Calculated properties

PBEsol gives Sr2CuO2F2 [Fmmm] a theoretical band gap of 0.00 eV. r²SCAN gives a (11-20)-oriented CaTlSbCl6 surface [P312, #149] (film 10.5 angstroms in thickness) a theoretical band gap of 3.31 eV. evGW0@r2SCAN predicts that BeNaAgSiSe4 [I-4, #82] has a theoretical band gap of 3.02 eV. HSE06 predicts that Sb2OS2 [Cmc21, #36] has a theoretical band gap of 1.04 eV. LDA predicts that a (001)-oriented film of ZrNb2Mo2 (~9 Å thick, indexed on the ordered crystal's axes, outermost Mo replaced by W) has a theoretical band gap of 0.00 eV. HISS predicts that the (001) surface of Na2ThAg2Se4 [C2/m] (6.9 Å film) has a theoretical band gap of 2.35 eV. PBEsol0 predicts that CaPbGeO4 [Fdd2, #43] has a theoretical band gap of 4.82 eV. HSEsol gives a (110)-oriented film of Fe4PtNi (~8 Å thick, indexed on the ordered crystal's axes, outermost Fe replaced by Ru) a theoretical band gap of 0.00 eV. HSE06+D3(BJ) gives a two-dimensional crystal of Eu3Bi2S4F4 [I4/mmm, #139] (thickness of 2 layers) a theoretical band gap of 0.00 eV. N12-SX gives a (1 1 0)-oriented Cs2NaScH6 surface [Fm-3m, #225] (film 6.3 angstroms in thickness) a theoretical band gap of 4.03 eV. HISS predicts that NaRuBi2O6 [P21/c] (remark: not the ground state) has a theoretical band gap of 1.95 eV. r²SCAN predicts that a (0 0 1)-oriented orthorhombic CsMnO4 surface (film 4.0 angstroms in thickness) has a theoretical band gap of 2.47 eV. SG4 gives V6Hg2N [P4/mmm, #123] a theoretical band gap of 0.00 eV. TM predicts that a (1 0 0)-oriented BaNi2Si surface [Pmmn, #59] (film 10.0 angstroms in thickness) has a theoretical band gap of 0.00 eV. EV93 gives a (11-20)-oriented La2RhAs2 surface [P63/mmc, #194] (film 6.4 angstroms in thickness) a theoretical band gap of 0.00 eV. HSE06 predicts that the (001) surface of W3Mo2Ge2Si8 [C2/m] (11.4 Å film) has a theoretical band gap of 0.00 eV.